{"compound": "LiAlS₂ (lithium aluminum sulfide)", "space_group": "No. 26", "method": "time-dependent r²SCAN", "main peak of electron energy loss by TDDFT [eV]": 18.1}
{"compound": "Ir3Si", "space_group": "I4/mcm", "method": "time-dependent LDA", "main peak of electron energy loss by TDDFT [eV]": 29.6}
{"compound": "Tc6IrSi", "space_group": "P-6m2", "method": "time-dependent LDA", "main peak of electron energy loss by TDDFT [eV]": 27.7}
{"compound": "ReMnB₄ (rhenium manganese boride)", "space_group": "No. 187", "method": "time-dependent LDA", "main peak of electron energy loss by TDDFT [eV]": 26.9}
{"compound": "AlHS2", "space_group": "Pmn21", "method": "time-dependent LDA", "main peak of electron energy loss by TDDFT [eV]": 19.3}
{"compound": "LiCl₃ (lithium chloride)", "space_group": "No. 62", "method": "time-dependent r²SCAN", "main peak of electron energy loss by TDDFT [eV]": 20.8}
{"compound": "KHS", "space_group": "No. 129", "method": "time-dependent LDA", "main peak of electron energy loss by TDDFT [eV]": 18.7}
{"compound": "Th-Be compound ThBe₁₃", "space_group": "No. 226", "method": "time-dependent r²SCAN", "main peak of electron energy loss by TDDFT [eV]": 17.9}
{"compound": "Ta₃Mo₂Rh₃Si₄ (tantalum molybdenum rhodium silicide)", "space_group": "No. 6", "method": "time-dependent LDA", "main peak of electron energy loss by TDDFT [eV]": 22.8}
{"compound": "Mo₄C₂H", "space_group": "No. 227", "method": "time-dependent r²SCAN", "main peak of electron energy loss by TDDFT [eV]": 25.6}
{"compound": "GeSi₄C₅", "space_group": "No. 82", "method": "time-dependent LDA", "main peak of electron energy loss by TDDFT [eV]": 22.1}
{"compound": "MgHCl", "space_group": "Pnma", "method": "time-dependent LDA", "main peak of electron energy loss by TDDFT [eV]": 17.9}